DFT results

rev-vdW-DF2 predicts that the transition state for diffusion of O into the Al/Ir-terminated IrAl(110) surface (the most weakly bound atom of an adsorbed layer of 9.8 O atoms/nm² (5 per cell), with the others left on the surface, between its most stable site up to 2.15 Å deep and that 2.15 to 4.3 Å deep) (remark: the saddle leads to a state with a displaced host atom) has a maximum displacement d_max of any host atom in response to all O in the supercell of 1.11 Å and an O-induced host strain energy (supercell total for all O atoms) of 3.90 eV.

r2SCAN-D4/SMD//B3LYP-D4 predicts that hydrolysis of the Si–Ge bond in the SiGe cluster model SiH(GeH₃)(SiH₃)-GeH₃ by H2O in aqueous solution (3 additional explicit water molecules, pure water, associative mechanism) (remark: this method missed its lab check) has a ΔGRC relative to isolated reactants (T = 25 °C) of 20.8 kJ/mol, a free energy of intermediate 1 (adduct) at 25 °C with respect to the separated reactants of 108.5 kJ/mol, a G(INT2) − G(separated reactants) at 25 °C (bond broken, new group on the center) of 103.4 kJ/mol, a ΔG(separated reactants → TS3) at 25 °C with 2 H transfers in TS3 of 94.7 kJ/mol and a ΔG(separated reactants → product complex) at 25 °C of -13.5 kJ/mol.

HSE06 hybrid DFT predicts that polar orthorhombic ZrO₂ (space group 29) with cation-site B at 6.25% and compensating O vacancies on 1.56% of the O sublattice (fully relaxed, single Zr₃₀B₂O₆₃ SQS) has an average clamped static dielectric constant of 23.3, a static dielectric constant along the long a axis at fixed strain of 20.2, a static dielectric tensor component ε22 at constant strain of 23.9 and a polar-axis (c) static dielectric constant, strain-clamped of 25.8.

transition-state theory on optB88-vdW//r2SCAN+rVV10 predicts that the reaction O-H* + Hf(MeCp)2Me2 → O-Hf(MeCp)Me2* + MeCpH (Hf(MeCp)2Me2 = dimethylbis(methylcyclopentadienyl)hafnium) at a full inhibitor layer of butanethiol (bound by BuSH + OH* → C4H9S* + H2O; 3.3 per nm²), less one molecule per cell, on non-crystalline HfO₂ with 6.7 surface OH groups per square nanometer (supercell area 1.19 nm², p_gas = 10 Pa) (remark: not checked against measurements; an unconfirmed saddle; one patch of a glass that a learned potential made; the separated products may be too high; with estimated vibrations) has a log₁₀ of the net reaction rate per surface site (s⁻¹) at 150 °C, side reactions ignored of -4.3, a log₁₀ of the net reaction rate per surface site (s⁻¹) at 250 °C, side reactions ignored of -4.0 and a log₁₀ of the net reaction rate per surface site (s⁻¹) at 350 °C, side reactions ignored of -3.8.

scalar-relativistic CCSD(T) predicts that a single gas-phase pair of neutral Sr and Lu atoms (lowest-energy state found, with respect to the isolated atoms) (remark: not checked against measurements) has an interatomic potential energy U(r) at r = 1.1 Å of 144.7 eV, an interatomic potential energy U(r) at r = 1.2 Å of 96.15 eV, an interatomic potential energy U(r) at r = 1.3 Å of 65.38 eV, an interatomic potential energy U(r) at r = 1.4 Å of 45.21 eV, an interatomic potential energy U(r) at r = 1.5 Å of 31.69 eV and an interatomic potential energy U(r) at r = 1.6 Å of 22.38 eV.

binary-encounter-Bethe (BEB) theory on Hartree-Fock orbitals with an ωB97M-V threshold predicts that gaseous Pt(C2H4)(CO)2 (name: dicarbonyl(ethylene)platinum) (remark: not checked against measurements; Hartree-Fock's electronic state may differ from DFT's) has a σ_max (total electron-impact ionization) of 15.8 Å² and an electron energy at which the ionization cross section peaks of 84 eV.

r2SCAN meta-GGA gives an O atom (bonded to 1 In and 3 Zn; 2.83 Å from the defect) at an O vacancy (charge +2; the missing O was bonded to 4 Zn; nearest metals Zn at 1.7 Å, Zn at 2.1 Å, Zn at 2.9 Å, Zn at 2.9 Å and Zn at 3.0 Å) in amorphous In-Zn oxide (In:Zn = 1:5) (remark: such values missed their lab check; a learned potential made the glass) a C_Q (e²qQ/h) of ¹⁷O of 4.03 MHz and an asymmetry ηQ of the quadrupole coupling tensor of 0.89.

a mean-field microkinetic model on RPBE//rev-vdW-DF2 (worse than guessing on published processes) gives a thermal ALD NiAl film deposited by pulsing Ni(Me-amd)2 first, AlCl₃ second and H₂ third onto NiAl(110) terminated by both Al and Ni (doses: 10 Pa for 2 s then 100 Pa for 10 s then 100 Pa for 10 s, with 5 s purges, Me-amd: N,N'-dimethylacetamidinate) (remark: this model missed its lab check; growth from the precursor alone may be false; the precursor already loosens a ligand as it lands; the model has no sink for the precursor's carbon, so any that stays limits growth; no growth of NiAl, with solid C favoured; that may be false, as this functional puts deposition too far uphill; not yet steady) a net areal density of Al atoms added per cycle at 100 °C of 0.00 atoms/nm² and a net areal density of Ni atoms added per cycle at 100 °C of 0.062 atoms/nm².